We ran r²SCAN+rVV10 on VMoAs22Te12Se24 [P1, triclinic] and found that its formation energy per atom is -0.14 eV per atom.